Simulation summary

At the DFT-PBEsol level, ZnGePAs (space group Cm, no. 8) shows a volume of 21 Å³/atom. According to DFT-r2SCAN, PbSn (space group R-3m) (-2% uniaxial strain along [1-100]) (remark: without LO-TO splitting) has a highest zone-center phonon frequency of 163 cm-1. According to DFT-PBEsol, Na3LuO3 (space group Pm-3m) has a formation energy of -2.1 eV/atom. At the DFT (LDA) level, BaIrF6 (space group R-3m) shows a net magnetic moment of 0.1 μB/atom. According to DFT-PBEsol, Al4NbTi (space group Amm2, no. 38) has a volume of 16 Å³/atom. According to PET-MAD-S 1.6 (machine-learned potential), Au4Zn3Ca (space group P4/mmm, no. 123) (remark: without LO-TO splitting) has a highest zone-center phonon frequency of 232 cm-1. At the DFT-PBEsol level, BiRh2Ti2As (space group P-4m2, no. 115) shows an elastic Debye temperature of 306.5 K. At the HISS level, GaScO3 (space group R-3c, no. 167) shows a calculated smallest direct gap of 6.650 eV and a hole mass (harmonic mean over directions) of 1.197 m_e. At the PET-OMat-S+D3(BJ) (machine-learned potential) level, Li2TeIBr5 (space group Cm) shows a volume of 28 Å³/atom. According to DFT-PBEsol, Zn4NiY (space group P-6m2, no. 187) has a volume of 15 Å³/atom. According to PBEsol+SOC, ZnCdMn2O4 (space group I-42m, no. 121) (remark: not the ground state) has a net magnetic moment of 1.2 μB/atom. At the DFT-r2SCAN level, MgRaAsH (space group P3m1, no. 156) shows a mean electron effective mass of 0.34 m_e.